* bare (10-10) face of AlN, C atom (bonded to H and 2 C) of intact adsorbed hexafluoroacetylacetone (enol), adsorbed at a surface density of 1.08 × 10¹⁴ per cm²: r²SCAN on r²SCAN+rVV10 geometries (remark: at best metastable, as a reacted form is lower) Bader effective charge of carbon in the ground state 0.08 e, q_Bader(C) with the core hole (hole charge included) -1.19 e, screening electrons gained by the adsorbate with the core hole (Bader count, which overstates charge transfer) 0.23
* Si-site-doped SiGe (F-43m) with 3.7×10²⁰ Pb atoms per cm³ (1.56% of that sublattice), ordered alloy supercell, periodic charge-neutral doping, pristine r2SCAN lattice constants, SOC not included: HSE06 on r²SCAN geometries (remark: not checked against measurements) energy of the L valley above the CBM (undoped) 0.427 eV, doping shift ΔE_L − ΔE_c of the CB valley at L relative to the band edge -0.010 eV
* reaction AlCl3* → AlCl2* + Cl* on Al-terminated θ-CuAl2(001) precovered with 2.2 acac per nm², 1.83 nm² cell, acac: acetylacetonate: harmonic transition-state theory on optB88-vdW//rev-vdW-DF2 (remark: the same calculation in rev-vdW-DF2 missed its lab check on clean surfaces' barriers; the surface itself rearranges; the layer rearranges into a lower form than its reference; the saddle has no imaginary mode on a rigid slab; counts from the reactant's rearranged layer; the top may be too high, as its layer is in a higher form than the reactant's; may be too fast, as any rise to the separated fragments isn't counted) lg(k_fwd/s⁻¹) at 200 °C 7.3, lg(k_fwd/s⁻¹) at 300 °C 8.1, lg(k_fwd/s⁻¹) at 400 °C 8.7
* a shorted capacitor of tetragonal (P4mm) PbZr0.5Ti0.5O3 (001) between Cu(001) electrodes, 16 cation planes thick, ending in (Zr,Ti)O2 below and PbO above, ordered alloy, fcc Cu strained to fit the film, single domain, polarized toward the top interface: r²SCAN+rVV10 (remark: not checked against measurements) P_z(film center)/P_z(bulk) 97 %
* C1 Si1 [F-43m], under [210] uniaxial tensile stress: r2SCAN transverse strain along [001] at 1% tensile strain -0.3 %, transverse strain along [001] at 2.5% tensile strain -0.7 %, transverse strain along [001] at 5% tensile strain -1.5 %, transverse strain along [001] at 7.5% tensile strain -2.2 %, transverse strain along [001] at 10% tensile strain -3.0 %, transverse strain along [001] at 12.5% tensile strain -3.8 %
* Cu-doped ZnSe (F-43m, 6.25% of Zn sites substituted, 1.4×10²¹ cm⁻³), neutral dopants on a regular lattice, r2SCAN cell of the dopant-free crystal, SOC off: LAK on r²SCAN geometries (remark: not checked against measurements; its carriers are neither clearly free nor bound) ΔE_CBM (doped minus undoped, host cores aligned) 0.072 eV, Bloch character retained by the conduction band edge 99 %, Cu character of the CBM 1.9 %, E_c(minority spin) − E_c(majority spin) 0.013 eV
* α-cristobalite SiO2(101) with 4.9 Si-H per nm², recoil ejection of Si from the surface, kick along the outward normal to the Si atom, which has 4 Si-O bonds to the surface and lies 2.36 Å below the highest atom, 1.63 nm² cell at 0 K, one trajectory after a recoil of 30.41 eV: r²SCAN molecular dynamics net potential-energy increase ΔE_p after 3.82 fs 4.31 eV, net potential-energy increase ΔE_p after 8.07 fs 7.26 eV, net potential-energy increase ΔE_p after 11.82 fs 9.15 eV, net potential-energy increase ΔE_p after 16.7 fs 12.19 eV, net potential-energy increase ΔE_p after 22.28 fs 15.04 eV, net potential-energy increase ΔE_p after 28.88 fs 18.49 eV
* amorphous WO3 network, reaction W-O + HF → W-F + H-O of one molecule with one W-O bond, W–O bond length 1.69 Å (typical site), attacked W coordination 6 O, leaving O coordination 1 W: transition-state theory on r²SCAN+rVV10 (remark: not checked against measurements; a learned potential made the glass; its cells are open ones, with large voids; the attacked bond doesn't fully break; no tunnelling or back reaction) decadic logarithm of the kinetic prefactor in s⁻¹ with the zero-point vibrational term at 25 °C 13.1, decadic logarithm of the kinetic prefactor in s⁻¹ with the zero-point vibrational term at 400 °C 12.2, decadic logarithm of the kinetic prefactor in s⁻¹ with the zero-point vibrational term at 900 °C 11.9
* gas-phase ion-pair formation e⁻ + BF3(PMe3) → BF3⁻ + PMe3⁺ + e⁻: CCSD(T)//ωB97X-D3(BJ) (remark: not checked against measurements) thermodynamic threshold energy at 0 K 9.11 eV
* reaction 13/5 Ti5Si3(s) + SiCl4(g) → 11/5 Ti5Si4(s) + 2 TiCl2(s): RPBE//rev-vdW-DF2 (remark: not checked against measurements) ΔE_rxn (electronic) -1.51 eV, Gibbs free energy of reaction at 200 °C and 1 bar partial pressure of each gas -0.33 eV, Gibbs free energy of reaction at 300 °C and 1 bar partial pressure of each gas -0.11 eV, Gibbs free energy of reaction at 400 °C and 1 bar partial pressure of each gas 0.12 eV
* bare (110)-oriented GaP substrate, etch step *GaCl2 + Cl2(g) → *GaCl2-Cl + Cl (on 1 P), where Cl is shared with Ga (Cl2 splitting its Cl-Cl bond; once the site has reacted with 2 Cl2), computational cell spanning 1.25 nm² in the surface plane: r²SCAN+rVV10 (remark: charges from the smooth valence density) net Bader charge on the atoms originating from the gas, with the products adsorbed -1.14 e
* amorphous In-Ga mixed oxide with a molar In-to-Ga ratio of 3:1, Ga atom (bonded to 6 O; 2.41 Å from the defect) at two interstitial H from a split H2 (charge 0; as one H on metal and a hydroxyl; the metals nearest to either H are In at 1.9 Å, In at 2.4 Å, Ga at 2.4 Å, In at 2.5 Å and In at 2.9 Å): LAK on r²SCAN geometries (remark: such values missed their lab check; a learned potential made the glass; the sign means little, as η is near 1) ⁷¹Ga quadrupole coupling C_Q (eQV_zz/h) 12.2 MHz